[DFT-r2SCAN] NaYbO2 (space group R-3m) (remark: doubtful): harmonic average of the effective mass of holes over crystal directions = 0.982 m0
[DFT-PBEsol] AsSe2 (space group C2/m): calculated band gap = 0.47 eV
[optB88-vdW] Au2Al3Zn (space group Pn-3m): average volume per atom = 18.6 Å3/atom
[PET-MAD-S 1.6 (machine-learned potential)] Nb5Ga6 (space group Cmmm): ΔEf = -0.31 eV per atom